DFT results

| Crystal | Space group | System | Theory | Remark | Result |
|---|---|---|---|---|---|
| CsNaTe | P4/nmm | - | PET-MAD-S 1.6 (machine-learned potential) | - | mean atomic volume 40 Å³/atom |
| Mg2LiTlSe4 | No. 8 | - | mTASK | - | harmonic average of the effective mass of holes over crystal directions 0.694 m0 |
| HgCd3O4 | No. 47 | - | BEEF-vdW | - | mean atomic volume 14 Å³/atom |
| Y2AsTe | No. 166 | on the lattice of Sc2AsTe | PET-MAD-S 1.6 (machine-learned potential) | without LO-TO splitting | maximum zone-center phonon frequency (no LO-TO splitting) 259 cm^-1 |
| PtAsTe | Pmn21 | - | DFT-PBEsol | - | softest optical mode frequency at q = 0 (negative if unstable) 66.45 cm^-1 |
| TaV2N | No. 12 | - | DFT-r2SCAN | - | formation energy -0.8 eV atom⁻¹ |
| GaSc2Au | No. 225 | - | DFT-HSE06 | - | mean atomic volume 19 Å³/atom |
| MgLaYAl | F-43m | - | DFT-PBEsol | - | elastic constant C44 52.42 GPa; Poisson's ratio (Hill) 0.240; aggregate compressional wave velocity VP 4.576 km/s; speed of sound (shear waves, polycrystal) 2.676 km/s; elastic Debye temperature θD 298.2 K |